compound & symmetry & system & functional & result \\
\hline
Mn3FeO7(OH) & Cm & - & DFT (r2SCAN) & mass density 5.05 g/cm3; cohesive energy E_c 4.82 eV atom⁻¹ \\
RbSrCl3 & R-3, no. 148 & - & r²SCAN+rVV10 & mass density 2.63 g/cm3; formation energy ΔE_cp relative to the most competing phases 61 meV atom⁻¹; cohesive energy E_c 3.97 eV atom⁻¹ \\
Ba2LaRuO6 & C2/m, no. 12 & - & DFT (r2SCAN) & mass density 6.47 g/cm3; formation energy ΔE_cp relative to the most competing phases -31 meV atom⁻¹; cohesive energy E_c 5.79 eV atom⁻¹ \\
FeSc2O4(OH) & P3m1, no. 156 & - & DFT (r2SCAN) & mass density 3.85 g/cm3; formation energy ΔE_cp relative to the most competing phases 47 meV atom⁻¹; cohesive energy E_c 6.00 eV atom⁻¹ \\
Ti2IrAu & I4/mmm, no. 139 & ISPIN = 1 & DFT (r2SCAN) & mass density 12.98 g/cm3; cohesive energy E_c 5.59 eV atom⁻¹; total density of states (TDOS) at E_F 0.89 per eV per atom \\
Cs2AlH3 & Cmcm, no. 63 & - & DFT (r2SCAN) & mass density 3.08 g/cm3; formation energy ΔE_cp relative to the most competing phases 17 meV atom⁻¹; cohesive energy E_c 2.24 eV atom⁻¹ \\
K2WSe4 & Fd-3m & - & DFT (r2SCAN) & mass density 1.70 g/cm3; formation energy ΔE_cp relative to the most competing phases 121 meV atom⁻¹; cohesive energy E_c 3.68 eV atom⁻¹ \\
KBe2F5 & C2 & - & r²SCAN+rVV10 & mass density 2.54 g/cm3; formation energy ΔE_cp relative to the most competing phases -3 meV atom⁻¹; cohesive energy E_c 5.10 eV atom⁻¹ \\